DFT results

hybrid DFT (HSE06) predicts that the Si-Li pair (Si$_\text{Hf}$–Li$_\text{i}$) in monoclinic hafnium oxide (#14) (remark: some electrons of Si_Hf(-2) may be the host's own; some electrons of Li_i(-1) may be the host's own) has a binding energy (positive if they attract) (Fermi level at the conduction band's bottom) of 1.13 eV.